AuMn2N in R-3m, (11-20)-oriented surface, t_film = 4.3 Å; PET-OMat-S (machine-learned potential); surface energy σ 1.44 J/m^2
HgSb4Sn2Zn in I-4, In substitutional on Sn (InSn) (site 2 of 2), 1/8 substitution; r²SCAN+rVV10; energy of substitution -0.18 eV
Hf3Co in Cmcm; HSE12s; calculated band gap 0.00 eV
LaPt2Y in Amm2, Ca substitutional on La (CaLa), 1/6 substitution; GAM; D(E) averaged from about 0.4 eV below to about 0.4 eV above EF 0.690 states/eV per atom
Co5Si in P4/mmm; PET-OMat-S (machine-learned potential); arithmetic mean of the Voigt and Reuss shear moduli 90.83 GPa; VRH-averaged elastic modulus E 236.4 GPa; elastic stiffness constant C11 307.5 GPa; elastic stiffness constant C12 105.9 GPa; elastic stiffness constant C13 179.1 GPa; elastic stiffness constant C33 243.4 GPa
NaO4Ti2 in Fd-3m; GGA-PBEsol; D(E) averaged from about 0.4 eV below to about 0.4 eV above EF 0.337 states/eV per atom
Nb5B2As in Fmmm, neutral H interstitial, 32-atom cell; r²SCAN; D(E) averaged from about 0.4 eV below to about 0.4 eV above EF 0.296 states/eV per atom
Co3Hf4Ir in R-3m, neutral vacant Co site (VCo) (site 1 of 2), 32-site supercell; GGA-PBEsol; D(E) averaged from about 0.4 eV below to about 0.4 eV above EF 0.896 states/eV per atom; spin polarization P close to the Fermi level -2.52 %; total magnetic moment per cell 7.488 μ_B; maximum local spin moment 0.978 μ_B
Ca2RhZn3 in P63/mmc, (10-10)-oriented surface, t_film = 9.2 Å; r²SCAN; work function Φ 2.60 eV
Ga3PtSn2Y3 in P-62m; r²SCAN+SOC; formation energy from the elements -0.81 eV/atom
In3SbTe2 in P-3m1, Se substitutional on Te (SeTe), 1/8 substitution; HSE; energy of substitution -0.12 eV
AgCuGe2La in I-4m2, neutral vacant La site (VLa), 25-site supercell; GGA-PBEsol; D(E) averaged from about 0.4 eV below to about 0.4 eV above EF 0.343 states/eV per atom
CCoLa in P21/c; r²SCAN; formation energy from the elements -0.25 eV/atom
Mo2Si3C5 in Cm, neutral Si vacancy (site 1 of 2), 30-atom cell; r²SCAN; average outward movement of the atoms coordinating the defect site 0.335 angstrom; maximum atomic displacement in the host lattice 0.539 angstrom
O12Sc6Te in R-3, Ti substitutional on Sc (TiSc), 1/12 substitution; HSE; unit-cell parameter a 9.289 angstrom; c 8.673 angstrom; average bond length at the dopant site (6 nearest neighbors) 1.990 angstrom; per-atom volume change ΔV/V0 -0.094 %
ilmenite-type ZnSnO3 in R-3, (10-11) surface, 8.7 Å film; HSE; ionization potential 7.91 eV
HfIn6Zr5 in Immm, (001)-oriented surface, t_film = 13.2 Å; GGA-PBEsol; calculated band gap 0.00 eV
Ge6Se3SnTe4 in Cm; r²SCANh; calculated largest gap near EF 0.644 eV; calculated energy gap between occupied and unoccupied states 0.644 eV
HK in Fm-3m, neutral interstitial K (K_{i}), 32-atom cell, H-rich growth conditions; LDA (remark: doubtful: it includes the strain energy of another functional's geometry); ΔEf 2.60 eV
Cd3Hg2S3Se2 in Imm2; HSE; enthalpy of mixing ΔH_mix from the Imm2 end members Cd3Hg2Se5 and Cd3Hg2S5 8.888 meV per atom
Hf2N4Sn in Cmcm; HSE; calculated band gap 1.52 eV
AgBiIn6 in P4/mmm; r²SCAN; unit-cell parameter a 4.876 angstrom; c 8.699 angstrom; density 8.075 g/cm3; mean distance to the closest neighbouring atom 3.212 angstrom; mean Ag–neighbor distance (12 nearest neighbors) 3.252 angstrom
CaCu2Zn9 in P6/mmm, neutral vacant Zn site (VZn) (8-fold site), 36-site supercell; HSE12s; D(E) averaged from about 0.4 eV below to about 0.4 eV above EF 0.247 states/eV per atom
CsRb3C4O4 in Amm2; HSE; density 3.498 g/cm3; mean distance to the closest neighbouring atom 1.791 angstrom; unit-cell parameter a 5.995 angstrom; unit-cell parameter b 6.000 angstrom; c 13.23 angstrom; mean Cs–neighbor distance (9 nearest neighbors) 3.096 angstrom